DFT results

Within r2SCAN, magnesium-doped InAlP2 (P-4m2) with [Mg_Al] = 1.4×10²¹ cm⁻³ (12.5% of that sublattice) (ordered alloy, periodic array of neutral dopants, at the undoped r2SCAN lattice) (remark: the same calculation in HSE06 missed its lab check) is found to have a spin-orbit correction to the optical mass of the rigid-band host at equal hole concentration of 4 %.